Computed values

Calculations on an O atom (neighbours In at 2.09 Å (which has 5 O), In at 2.13 Å (6 O), In at 2.27 Å (6 O), Zn at 2.30 Å (5 O)) in amorphous oxide of In and Zn in the atomic ratio 1:2 (pristine structure from quench run 2, 1 eV line broadening, absolute energy scale set by the measured peak of ZnO) with r2SCAN with a full core hole (remark: not checked against measurements; a learned potential made the glass) yield a peak cross-section of the O K-edge absorption (1st of 3 peaks) of 1.16 Mb, a peak cross-section of the O K-edge absorption (2nd of 3 peaks) of 0.67 Mb and a peak cross-section of the O K-edge absorption (3rd of 3 peaks) of 0.61 Mb.
Calculations on the mean spectrum of 8 random O atoms in amorphous oxide of In and Ga in the atomic ratio 1:5 (pristine structure from quench run 5, 1 eV line broadening, absolute energy scale set by the measured peak of ZnO) with r2SCAN with a full core hole (remark: not checked against measurements; a learned potential made the glass) yield a peak cross-section of the O K-edge absorption (1st of 2 peaks) of 1.15 Mb and a peak cross-section of the O K-edge absorption (2nd of 2 peaks) of 0.86 Mb.
Calculations on an O atom (of a hydroxyl; neighbours Ga at 1.88 Å (which has 4 O), Ga at 1.93 Å (5 O); H at 0.973 Å; 0.97 Å from the defect) at interstitial H (charge +1; as a hydroxyl; nearest metals Ga at 2.5 Å, Ga at 2.6 Å, Ga at 2.7 Å, Zn at 2.9 Å and Ga at 2.9 Å) in amorphous oxide of Ga and Zn in the atomic ratio 2:1 (1 eV broadening, energies calibrated against the measured ZnO peak) with r2SCAN with a full core hole (remark: not checked against measurements; a learned potential made the glass; includes a lasting rearrangement of the glass) yield a peak cross-section of the O K-edge absorption (1st of 2 peaks) of 1.43 Mb and a peak cross-section of the O K-edge absorption (2nd of 2 peaks) of 0.45 Mb.
Calculations on an O atom (neighbours Ga at 1.82 Å (which has 4 O), In at 2.09 Å (6 O), In at 2.09 Å (5 O)) in amorphous In-Ga-Zn oxide (In:Ga:Zn = 3:1:1) (defect-free, quenched sample 7, 1 eV broadening, energy scale calibrated to ZnO's measured peak) with r2SCAN with a full core hole (remark: not checked against measurements; a learned potential made the glass) yield a peak cross-section of the O K-edge absorption (1st of 2 peaks) of 1.08 Mb and a peak cross-section of the O K-edge absorption (2nd of 2 peaks) of 0.91 Mb.
With r2SCAN with a full core hole, we obtain for an O atom (neighbours Zn at 1.90 Å (which has 4 O), Zn at 1.91 Å (4 O), Zn at 1.96 Å (4 O), In at 2.17 Å (6 O)) in amorphous In-Zn oxide (In:Zn = 1:3) (defect-free, quenched sample 5, 1 eV broadening, energy scale calibrated to ZnO's measured peak) (remark: not checked against measurements; a learned potential made the glass) a peak cross-section of the O K-edge absorption (1st of 2 peaks) of 1.22 Mb and a peak cross-section of the O K-edge absorption (2nd of 2 peaks) of 0.90 Mb.
With LAK with a full core hole on r2SCAN geometries, we obtain for an O atom (neighbours In at 2.12 Å (which has 5 O), In at 2.13 Å (5 O), In at 2.18 Å (5 O)) in amorphous oxide of In and Zn in the atomic ratio 2:1 (pristine structure from quench run 5, 1 eV line broadening, absolute energy scale set by the measured peak of ZnO) (remark: not checked against measurements; a learned potential made the glass) a peak cross-section of the O K-edge absorption (1st of 2 peaks) of 1.05 Mb and a peak cross-section of the O K-edge absorption (2nd of 2 peaks) of 0.89 Mb.
With r2SCAN with half a core hole, we obtain for an O atom (of a hydroxyl; neighbours Zn at 1.97 Å (which has 4 O), Zn at 2.07 Å (4 O), In at 2.34 Å (6 O); H at 0.993 Å; 0.99 Å from the defect) at interstitial H (charge +1; as a hydroxyl; nearest metals Zn at 2.3 Å, Zn at 2.4 Å, Zn at 2.5 Å, Zn at 2.6 Å and In at 2.8 Å) in amorphous In-Ga-Zn-O (In:Ga:Zn = 1:3:6) (1 eV broadening, energies calibrated against the measured ZnO peak) (remark: not checked against measurements; a learned potential made the glass; includes a lasting rearrangement of the glass) a peak cross-section of the O K-edge absorption (1st of 4 peaks) of 0.90 Mb, a peak cross-section of the O K-edge absorption (2nd of 4 peaks) of 1.34 Mb, a peak cross-section of the O K-edge absorption (3rd of 4 peaks) of 0.63 Mb and a peak cross-section of the O K-edge absorption (4th of 4 peaks) of 0.51 Mb.
Calculations on an O atom (neighbours Zn at 1.95 Å (which has 4 O), Zn at 1.98 Å (4 O), Zn at 2.01 Å (4 O), Zn at 2.02 Å (3 O); 3.26 Å from the defect) at an O vacancy (charge 0; the missing O was bonded to 4 Zn; nearest metals Zn at 1.5 Å, Zn at 1.6 Å, Zn at 1.9 Å, Zn at 2.2 Å and Zn at 3.1 Å) in amorphous oxide of Ga and Zn in the atomic ratio 1:2 (1 eV broadening, energies calibrated against the measured ZnO peak) with r2SCAN with a full core hole (remark: not checked against measurements; a learned potential made the glass) yield a peak cross-section of the O K-edge absorption (1st of 2 peaks) of 1.02 Mb and a peak cross-section of the O K-edge absorption (2nd of 2 peaks) of 0.51 Mb.
Calculations on an O atom (neighbours Ga at 1.80 Å (which has 4 O), Ga at 1.88 Å (4 O), Zn at 1.95 Å (5 O)) in amorphous oxide of Ga and Zn in the atomic ratio 1:1 (pristine structure from quench run 4, 1 eV line broadening, absolute energy scale set by the measured peak of ZnO) with r2SCAN with half a core hole (remark: not checked against measurements; a learned potential made the glass) yield a peak cross-section of the O K-edge absorption (1st of 4 peaks) of 1.05 Mb, a peak cross-section of the O K-edge absorption (2nd of 4 peaks) of 1.24 Mb, a peak cross-section of the O K-edge absorption (3rd of 4 peaks) of 0.97 Mb and a peak cross-section of the O K-edge absorption (4th of 4 peaks) of 0.63 Mb.
With LAK with a full core hole on r2SCAN geometries, we obtain for an O atom (neighbours Zn at 2.00 Å (which has 4 O), In at 2.05 Å (5 O), In at 2.14 Å (5 O), Zn at 2.18 Å (4 O)) in low-density amorphous structure of InGaZnO$_4$ at 5.24 grams per cubic centimetre (pristine structure from quench run 8, 1 eV line broadening, absolute energy scale set by the measured peak of ZnO) (remark: not checked against measurements; a learned potential made the glass) a peak cross-section of the O K-edge absorption (1st of 3 peaks) of 0.89 Mb, a peak cross-section of the O K-edge absorption (2nd of 3 peaks) of 0.85 Mb and a peak cross-section of the O K-edge absorption (3rd of 3 peaks) of 0.35 Mb.
With LAK with a full core hole on r2SCAN geometries, we obtain for an O atom (neighbours Ga at 1.83 Å (which has 4 O), Ga at 1.86 Å (4 O), In at 2.17 Å (5 O); 2.64 Å from the defect) at an O vacancy (charge 0; the missing O was bonded to 2 In and 2 Ga; nearest metals Ga at 1.5 Å, In at 1.8 Å, In at 2.2 Å, Ga at 2.5 Å and Ga at 3.7 Å) in amorphous oxide of In and Ga in the atomic ratio 1:2 (1 eV broadening, energies calibrated against the measured ZnO peak) (remark: not checked against measurements; a learned potential made the glass) a peak cross-section of the O K-edge absorption (1st of 3 peaks) of 1.04 Mb, a peak cross-section of the O K-edge absorption (2nd of 3 peaks) of 1.16 Mb and a peak cross-section of the O K-edge absorption (3rd of 3 peaks) of 0.56 Mb.
With r2SCAN with half a core hole, we obtain for an O atom (of a hydroxyl; neighbours In at 2.15 Å (which has 6 O), In at 2.25 Å (6 O), In at 2.27 Å (6 O); H at 0.992 Å; 0.99 Å from the defect) at interstitial H (charge +1; as a hydroxyl; nearest metals In at 2.6 Å, In at 2.6 Å, In at 2.6 Å, In at 2.7 Å and In at 2.8 Å) in In$_2$O$_3$ (amorphous) (1 eV broadening, energies calibrated against the measured ZnO peak) (remark: not checked against measurements; a learned potential made the glass) a peak cross-section of the O K-edge absorption (1st of 3 peaks) of 0.69 Mb, a peak cross-section of the O K-edge absorption (2nd of 3 peaks) of 1.34 Mb and a peak cross-section of the O K-edge absorption (3rd of 3 peaks) of 1.34 Mb.
With r2SCAN with a full core hole, we obtain for an O atom (of a hydroxyl; neighbours Zn at 1.96 Å (which has 4 O), Zn at 2.00 Å (5 O), In at 2.29 Å (6 O); H at 1.020 Å; 1.02 Å from the defect) at interstitial H (charge +1; as a hydroxyl; nearest metals Zn at 2.4 Å, Zn at 2.4 Å, Zn at 2.5 Å, In at 2.7 Å and Zn at 2.8 Å) in amorphous In-Ga-Zn oxide (In:Ga:Zn = 1:1:2) (1 eV broadening, energy scale calibrated to ZnO's measured peak) (remark: not checked against measurements; a learned potential made the glass; includes a lasting rearrangement of the glass) a peak cross-section of the O K-edge absorption (1st of 2 peaks) of 0.67 Mb and a peak cross-section of the O K-edge absorption (2nd of 2 peaks) of 1.47 Mb.
Calculations on the mean spectrum of 8 random O atoms in amorphous In-Ga-Zn oxide (In:Ga:Zn = 1:2:1) (defect-free, quenched sample 5, 1 eV broadening, energy scale calibrated to ZnO's measured peak) with r2SCAN with a full core hole (remark: not checked against measurements; a learned potential made the glass) yield a peak cross-section of the O K-edge absorption (the only peak) of 0.94 Mb.
With LAK with a full core hole on r2SCAN geometries, we obtain for an O atom (neighbours Ga at 1.84 Å (which has 4 O), In at 2.10 Å (5 O), In at 2.11 Å (5 O)) in amorphous oxide of In and Ga in the atomic ratio 2:1 (pristine structure from quench run 8, 1 eV line broadening, absolute energy scale set by the measured peak of ZnO) (remark: not checked against measurements; a learned potential made the glass) a peak cross-section of the O K-edge absorption (1st of 3 peaks) of 0.98 Mb, a peak cross-section of the O K-edge absorption (2nd of 3 peaks) of 0.97 Mb and a peak cross-section of the O K-edge absorption (3rd of 3 peaks) of 0.36 Mb.
Calculations on an O atom (neighbours Ga at 1.84 Å (which has 4 O), Ga at 1.86 Å (4 O), In at 2.16 Å (5 O); 3.61 Å from the defect) at an O vacancy (charge +2; the missing O was bonded to 1 In and 2 Ga; nearest metals Ga at 1.8 Å, In at 1.9 Å, Ga at 2.9 Å, Ga at 3.2 Å and In at 3.7 Å) in amorphous oxide of In and Ga in the atomic ratio 1:1 (1 eV broadening, energies calibrated against the measured ZnO peak) with r2SCAN with a full core hole (remark: not checked against measurements; a learned potential made the glass) yield a peak cross-section of the O K-edge absorption (1st of 3 peaks) of 1.23 Mb, a peak cross-section of the O K-edge absorption (2nd of 3 peaks) of 0.72 Mb and a peak cross-section of the O K-edge absorption (3rd of 3 peaks) of 0.67 Mb.